{"formula": "MnGeTe2", "sg": "P4/nmm", "xc": "r2SCAN+rVV10", "calculated band-gap energy [eV]": 0.2}